Calculated properties

rutile magnesium difluoride, point defect Ca_Mg
functional: DD-RSH-CAM
remark: this charge state isn't settled
shortest Ca–F bond length, q = +1: 2.11 angstrom
calcium displacement from the lattice site in the +1 charge state: 0.32 angstrom
shortest Ca–F bond length, q = 0: 2.17 angstrom
calcium displacement from the lattice site in the 0 charge state: 0.00 angstrom